Computed values

We ran r2SCAN+rVV10 on Cs3Th2PuSe6 (C2/m, #12) and found that its Cs 5p orbital occupancy per atom is 6.0, its centre of gravity of the occupied Cs 5p states with respect to the Fermi energy is -10.49 eV, its Th 6d orbital occupancy per atom is 2.4, its Th 5f orbital occupancy per atom is 0.5, its centre of gravity of the occupied Th 5f states with respect to the Fermi energy is -3.18 eV and its Pu 6d orbital occupancy per atom is 1.8. When C15H12FN3O (P21, #4) is calculated with r2SCAN+rVV10, the N 2p orbital occupancy per atom is 3.1, the mean energy of the filled nitrogen 2p states measured from the valence band edge is -4.35 eV, the F 2p orbital occupancy per atom is 5.2 and the mean energy of the filled fluorine 2p states measured from the valence band edge is -6.17 eV. We ran r2SCAN+rVV10 on Rb2InP2S7 (C2/m) and found that its Rb 4p orbital occupancy per atom is 6.0, its mean energy of the filled rubidium 4p states measured from the valence band edge is -9.99 eV, its In 5s orbital occupancy per atom is 0.9, its mean energy of the filled indium 5s states measured from the valence band edge is -6.12 eV, its In 5p orbital occupancy per atom is 1.6 and its P 3p orbital occupancy per atom is 2.9. We ran r2SCAN+rVV10 on C8H9F8N4NiP (C2/c, #15) and found that its Ni 3d orbital occupancy per atom is 8.2, its mean energy of the filled nickel 3d states measured from the valence band edge is -1.78 eV, its C 2p orbital occupancy per atom is 2.4, its mean energy of the filled carbon 2p states measured from the valence band edge is -5.38 eV, its P 3p orbital occupancy per atom is 0.8 and its mean energy of the filled phosphorus 3p states measured from the valence band edge is -8.07 eV. We ran r2SCAN on LiTaO3 (P213, #198) and found that its Ta 5d orbital occupancy per atom is 2.3, its mean energy of the filled tantalum 5d states measured from the valence band edge is -3.72 eV, its O 2p orbital occupancy per atom is 5.0 and its mean energy of the filled oxygen 2p states measured from the valence band edge is -2.25 eV. We ran r2SCAN+rVV10 on Tl5SbSe4Cl2 (Amm2, #38) and found that its Tl 6s orbital occupancy per atom is 1.9, its mean energy of the filled thallium 6s states measured from the valence band edge is -4.36 eV, its Tl 6p orbital occupancy per atom is 0.9, its Sb 5s orbital occupancy per atom is 1.4, its mean energy of the filled antimony 5s states measured from the valence band edge is -10.39 eV and its Sb 5p orbital occupancy per atom is 2.6. When NiSnTeO6 (P-31c, #163) is calculated with r2SCAN+U, the Ni 3d orbital occupancy per atom is 8.2, the mean energy of the filled nickel 3d states measured from the valence band edge is -2.25 eV, the Sn 5s orbital occupancy per atom is 0.6, the mean energy of the filled tin 5s states measured from the valence band edge is -7.34 eV, the Sn 5p orbital occupancy per atom is 0.9 and the mean energy of the filled tin 5p states measured from the valence band edge is -4.96 eV. When In2Sn2Se5 (C2/m, #12) is calculated with r2SCAN+rVV10, the In 5s orbital occupancy per atom is 1.0, the mean energy of the filled indium 5s states measured from the valence band edge is -7.04 eV, the In 5p orbital occupancy per atom is 1.5, the Sn 5s orbital occupancy per atom is 1.9, the mean energy of the filled tin 5s states measured from the valence band edge is -6.04 eV and the Sn 5p orbital occupancy per atom is 1.7. We ran r2SCAN+rVV10 on LiReO2F4 (P-421m, #113) and found that its Re 5d orbital occupancy per atom is 3.7, its mean energy of the filled rhenium 5d states measured from the valence band edge is -4.45 eV, its O 2p orbital occupancy per atom is 4.4, its mean energy of the filled oxygen 2p states measured from the valence band edge is -1.78 eV, its F 2p orbital occupancy per atom is 5.6 and its mean energy of the filled fluorine 2p states measured from the valence band edge is -2.50 eV. We ran r2SCAN on CoSeS (P213, #198) and found that its Co 3d orbital occupancy per atom is 7.8, its centre of gravity of the occupied Co 3d states with respect to the Fermi energy is -2.14 eV, its Se 4p orbital occupancy per atom is 4.2, its centre of gravity of the occupied Se 4p states with respect to the Fermi energy is -4.86 eV, its S 3p orbital occupancy per atom is 4.4 and its centre of gravity of the occupied S 3p states with respect to the Fermi energy is -5.08 eV. We ran r2SCAN on FeGeS (P21/c, #14) and found that its S 3p orbital occupancy per atom is 4.3 and its mean energy of the filled sulfur 3p states measured from the valence band edge is -4.67 eV. When Sc3Pt2Ga (P4/mmm, #123) is calculated with r2SCAN, the Ga 4p orbital occupancy per atom is 2.5 and the centre of gravity of the occupied Ga 4p states with respect to the Fermi energy is -2.78 eV.